Crystal, Space group, Case, Method, Remark, Result
diamond cubic silicon, -, "S_Si-C_Si, charge +1, C3v symmetry, local vibrational mode: the only one, 2-fold degenerate", PBEsol at r2SCAN's lattice, -, "harmonic vibrational frequency (64-site supercell, single k-point) 755 cm^-1"
clean TiN(100), -, "reaction Mo(cht)(CO)3 → C10H7MoO3* + H* (by C-H scission, on the surface's metal atoms; Mo(cht)(CO)3 = tricarbonyl(cycloheptatriene)molybdenum) at a full inhibitor layer of butylphosphonic acid (bound by BuPO3H2 → PC4H10O3* + ½ H2; 5.6 per nm²), 1.78 nm² supercell", rev-vdW-DF2//r2SCAN+rVV10, "not checked against measurements; a surface atom is drawn up, over an unknown barrier; from a constrained structure, not a true saddle; its electronic state is in doubt", "energy of the transition state with respect to the separated reactants 9.75 eV; activation barrier relative to the adsorbed state 10.13 eV; transition-state destabilization by the inhibitor (positive if raised), inhibited minus uninhibited surface at their respective best sites 9.91 eV"
Ca1 Si1 Zn1, #194, -, r2SCAN, -, a 4.192 Å; lattice constant c 8.294 Å
gas-phase dissociative electron attachment e⁻ + TeH(vinyl) → Te(vinyl)⁻ + H, -, -, ωB97M-V//ωB97X-D3(BJ), not checked against measurements, 0 K thermochemical limit for the reaction 0.74 eV
reaction Mo((CH3)3CN)* → Mo(CH3C(CH2)(CH3)N)* + H* on Si-terminated Mo5Si3(110), -, -, harmonic transition-state theory on RPBE//rev-vdW-DF2, -, "log10 of the forward rate constant in s⁻¹ at 200 °C -6.7; log10 of the forward rate constant in s⁻¹ at 300 °C -3.3; log10 of the forward rate constant in s⁻¹ at 400 °C -1.0; log10 of the reverse rate coefficient in s⁻¹ per surface site at 300 °C, for unit coverages of the reacting species -3.6"
CaF2, Fm-3m, As on F's site, HSE06, a lower state may be missing; a charge may not be stable; the carriers may be the host's own; a further charge may be stable, highest stable defect charge state 6 e
gaseous Al(EtCp), -, "N2 bath gas at 100 Pa, reactant at 10 Pa", unimolecular rate theory on ωB97M-V//PBE0-D3(BJ), this method missed its lab check on main-group rates, "log₁₀ k_uni,tot (s⁻¹), upper bound for one-step decomposition at T = 100 °C -23.2; log₁₀ k_uni,tot (s⁻¹), upper bound for one-step decomposition at T = 200 °C -14.4; log₁₀ k_uni,tot (s⁻¹), upper bound for one-step decomposition at T = 300 °C -8.8; log₁₀ k_uni,tot (s⁻¹), upper bound for one-step decomposition at T = 400 °C -4.8; minimum possible temperature for the overall single-step unimolecular decomposition rate to reach 0.01 s⁻¹ 505 °C"
CH4 on α-cristobalite SiO2 (101) with 4.9 F per square nanometre, -, "adsorbed without dissociation, 0.61/nm²", ωB97M-V//r2SCAN+rVV10, not checked against measurements, "adsorption energy, defined as E(adsorbate/surface) − E(surface) − E(free adsorbate) -0.16 eV"
peroxide-type STH defect (q = +2) in a-InGaZnO (In/Ga/Zn = 2/1/3), -, averaged over sites at the valence band maximum, DD-PBE0, "a learned potential made the glass; not checked against measurements, and a related check on crystals missed", (2+/0) CTL below the CBM 1.78 eV; (2+/0) CTL above the VBM 1.22 eV
amorphous oxide of In and Ga in the atomic ratio 1:1, -, "In atom (bonded to 6 O at 2.06 to 2.40 Å), quenched sample no. 2, free of defects", r2SCAN with semicore states, "such values missed their lab check, which had only other elements; a learned potential made the glass", ¹¹⁵In quadrupole coupling C_Q (eQV_zz/h) 257 MHz
polar orthorhombic (Pca21) Hf0.5Zr0.5O2 with Ti on 3.12% of the cation sites, -, "stress-free, one quasi-random Zr16Hf15TiO64 cell, uniform polarization reversal with the polar and spacer layers swapping roles", PBEsol, the same calculation in r2SCAN+rVV10 missed its lab check; another path to the same state is lower; real films switch at far lower fields, "intrinsic switching field from the maximum slope of the energy path, forward 15.6 MV/cm; ideal coercive field from the steepest point of the switching energy profile, backward 15.4 MV/cm"
"F-covered AlN(10-10) at a coverage of 13.0 F atoms/nm², starting from the clean surface", -, "removal of one surface atom as AlF3(g), 0.93 nm² surface cell", RPBE//r2SCAN+rVV10, "not checked against measurements; a rebuilt layer, which a real surface needn't reach; an upper bound; not fully relaxed", "removal energy of the most easily removed site found, with surface species providing any ligands 1.84 eV"
reaction Zr(N(CH3)2)(Cp)* → Zr(N(CH3)2)* + (Cp)* on Si-terminated ZrSi2(021) (axes c < a < b), -, -, optB88-vdW//rev-vdW-DF2, "the same calculation in rev-vdW-DF2 missed its lab check; the barrier may be too low, as DFT didn't follow the whole path; a much lower path may exist", forward activation barrier from the adsorbed reactant 1.76 eV
otherwise hydrogen-terminated Si(001) 2x1 surface, -, "reaction Si2H5* → SiH* + SiH4(g) (elimination from an adsorbed fragment; the group's SiH3 leaves with one of its own H atoms) at the two atoms of one dimer (Ge-Si2H5 and Ge-H), 2.36 nm² surface cell", RPBE//r2SCAN+rVV10, not checked against measurements, barrier height with respect to the start of the path 1.67 eV; barrier for the back reaction out of an intermediate 0.04 eV; overall energy barrier including desorption (largest rise from any state to a later one) 1.80 eV
gaseous InF(NH2)⁻, -, "singlet, anion of: amidofluoroindium", ωB97X-D3(BJ), -, ZPE 0.669 eV; min. harmonic vib. freq. 146 cm^-1; highest vibrational frequency in the harmonic approximation 3618 cm^-1
aqueous-phase complexation reaction Zr(OH)4(H2O)2 + C3H7NO2 ⇌ Zr(C3H6NO2)(OH)3(H2O) + 2 H2O, -, "ligand, in any protonation state: L-alaninate", ωB97M-V/SMD//B3LYP-D4 with no outer waters, "not checked against measurements, and ωB97M-V/SMD's mean absolute error on binding constants is 8.1 log units", log10 equilibrium constant (25 °C) 6.6; Δ_rG⦵(25 °C) -37.9 kJ mol⁻¹
"O2 adsorbed on 4H-SiC(0001), with one H on each top Si atom", -, "coverage 1.02 per nm², intact", rev-vdW-DF2//r2SCAN+rVV10, "not checked against measurements; at best metastable, as a reacted form is lower in r2SCAN+rVV10", "adsorption energy, defined as E(adsorbate/surface) − E(surface) − E(free adsorbate) -0.07 eV"
bare Pnma-NiSi(010) (shortest cell edge along b), -, "Si atom (in SiH3; bonded to 3 H, and to 2 Ni and Si of the surface) of reacted SiH3Cl (split into SiH3 (on Ni and Si) and Cl (on Si)), adsorption density 0.89 nm⁻²", r2SCAN+rVV10, "the thin slab distorts; the surface is metastable, as it has a lower form; other products may be lower", shortest Si–H bond 1.49 Å; maximum bond distance r_max(Si–H) 1.65 Å; length of the shortest bond from silicon to surface nickel 2.32 Å; length of the longest bond from silicon to surface nickel 2.48 Å; Si–Si bond length to the surface 2.34 Å; height above the topmost non-hydrogen atom of the adsorbate-free surface 1.7 Å
loss of Cl from Al(N(CH3)2)Cl* forming Al(N(CH3)2)* and Cl* over Al3Ti(110) (Al-terminated), -, -, rev-vdW-DF2, -, transition-state Al–Cl bond length for the bond being broken 3.50 Å; modulus of the imaginary harmonic frequency of the transition structure on a rigid slab 64 cm^-1; transition-state net Bader charge of the adsorbate -1.29 e; ΔE_ZPE‡ for the forward reaction -0.02 eV
gas-phase dissociation GeH2(OMe2) → GeH(OMe2) + H, -, -, PBE0-D3(BJ)//ωB97X-D3(BJ), not checked against measurements, BDE at 0 K 2.88 eV
*CH2CHCHCH → *CHCHCHCH + *H on C54-TiSi2(111) (Si-terminated), -, -, optB88-vdW//rev-vdW-DF2, the same calculation in rev-vdW-DF2 missed its lab check; the surface itself rearranges, forward activation barrier from the adsorbed reactant 1.05 eV
clean Sb-terminated Si(001)-(2×1), -, "reaction Bi (adatom) + Sb (top layer) → Bi (top layer) + Sb (adatom) (incorporation of an adatom), 2.36 nm² surface cell", rev-vdW-DF2//r2SCAN+rVV10, not checked against measurements; includes a rearrangement of the surface, incorporation energy (negative if favourable) 0.20 eV
the gas-phase reaction MnCp(CO)2(SMe2) → MnCp(CO)(SMe2) + CO, -, -, a collision-limit estimate on PBE0-D3(BJ), not checked against measurements, "maximum possible log10 k∞ at 200 °C, k∞ in s⁻¹ 1.0; maximum possible log10 k∞ at 300 °C, k∞ in s⁻¹ 4.2; maximum possible log10 k∞ at 400 °C, k∞ in s⁻¹ 6.5"
CrB-type YGe, Cmcm, "r2SCAN structure, axes c < a < b", r2SCAN + Boltzmann transport with a constant mean free path, this method missed its lab check; so anisotropic that a polycrystal's value can lie far from the mean, apparent Hall density at T = 295 K based on the magnitude of the average R_H 2.56 ×10²² cm⁻³; Hall mobility at 295 K divided by the mean free path in nm 1.33 cm²/Vs
gas-phase dissociative ionization e⁻ + Co(NMe2) → Co⁺ + NMe2 + 2 e⁻, -, -, r2SCAN-D4//ωB97X-D3(BJ), not checked against measurements; a ground state's spin is unsure, 0 K thermochemical limit for the reaction 10.26 eV
clean (0001) facet of Ru, -, "reaction Ru(chd)(CO)3 → Ru(chd)(CO)2* + CO* (Ru(chd)(CO)3 = tricarbonyl(1,3-cyclohexadiene)ruthenium), cell footprint 1.01 nm², gas pressure set to 10 Pa", transition-state theory on optB88-vdW//r2SCAN+rVV10, r2SCAN+rVV10 missed its lab check on sticking probabilities, "log10 of the net turnover frequency in s⁻¹ at 150 °C, neglecting competing reactions 4.2; log10 of the net turnover frequency in s⁻¹ at 250 °C, neglecting competing reactions 4.2; log10 of the net turnover frequency in s⁻¹ at 350 °C, neglecting competing reactions 4.1; log10 of the net turnover frequency in s⁻¹ at 450 °C, neglecting competing reactions 4.1"
aluminum arsenide (AlAs), #216, "Cd on Al's site at the intrinsic stacking fault on (111), charge state -1", PBEsol on r2SCAN geometries, not checked against measurements, "dopant segregation energy at the site closest to the fault plane, taken from the side of the polar fault with the lower dopant energy, negative values meaning segregation is favored 0.009 eV; minimum segregation energy over sites near the planar fault, for the side of the polar fault on which the defect has the lower energy, negative if bound to the fault -0.013 eV"
Al0.5Ga0.5N coherently grown on (0001)-oriented GaN, -, Ga atom (bonded to 4 N at 1.95 to 1.97 Å; 1.0 Å into the GaN from the interface at the Ga face (0001) of GaN) in a stack, PBEsol ΔSCF on HSE06 geometries, atoms' shifts narrowly missed their lab check; one small model of the interface; the alloy is an ordered stand-in, Ga 2p binding energy shift relative to the average inside the GaN layer 0.13 eV; initial-state (IS) term of the Ga 2p core-level shift (CLS) with the mean line inside the GaN set to zero 0.12 eV; final-state part of the Ga 2p CLS (vs. GaN interior mean) 0.01 eV
α-alumina, -, "Au_i defect, spin magnetic moments of 0 and 1 μB in charge states +3 and +2, respectively, metastable in charge state +2", HSE06, the same atoms are lower as another defect; such values missed their lab check, emission linewidth at 0 K for electron capture by the +3 charge state 0.67 eV; full width at half maximum of the emission band at 0 K for hole capture at charge +2 0.61 eV
amorphous InGaZnO4, -, "Ga atom (bonded to 4 O; 2.96 Å from the defect) at an O vacancy (charge +2; the missing O was bonded to 2 In and 1 Zn; nearest metals In at 2.2 Å, Ga at 2.4 Å, Zn at 2.7 Å, Ga at 3.0 Å and In at 3.0 Å)", r2SCAN, such values missed their lab check; a learned potential made the glass, ⁷¹Ga QCC (C_Q) 7.2 MHz; electric field gradient asymmetry parameter 0.74
alpha-As2Te3, C2/m, "Zn on As's site, on the 4i site with 6 Te neighbours at a mean 2.88 Å", r2SCAN+rVV10, -, d_NN(Zn–Te) at q = +1 2.56 Å; off-centre displacement of the Zn atom at charge +1 0.88 Å; d_NN(Zn–Te) at q = -1 2.61 Å; off-centre displacement of the Zn atom at charge -1 0.71 Å
c-boron nitride, -, "Si_B defect, charge -1, atom: B with 3 N at 1.52 to 1.57 Å, 1 B at 1.80 Å and 1 Si at 2.07 Å, 2.1 Å from the defect", PBEsol ΔSCF on r2SCAN geometries, "such values missed their lab check, which had only other elements", binding-energy shift of the B 1s photoemission peak from its position in the defect-free material -1.57 eV